Calculated properties

compound, symmetry, functional, DOS within ~0.2 eV of EF [states/eV per atom], Fermi velocity averaged over the Fermi surface [10⁵ m/s]
trigonal RhAuSn2, "P-3m1, trigonal", BLYP, 0.566, 6.737